DFT results

Calculations on Nb2MoWB2 (space group Pm) with DFT-r2SCAN yield a volume of 12.9 A^3/atom.
Calculations on HfZrVTe6 (space group R3) with r2SCAN+D3(BJ) yield a volume of 28.9 A^3/atom.
Calculations on orthorhombic BaAgCuS2 (space group Cmme) with MACE-MPA-0 (machine-learned potential) yield a volume of 23.0 A^3/atom.
Calculations on Ba3PbO4 (space group Amm2) with r2SCAN+D3(BJ) yield a volume of 20.3 A^3/atom.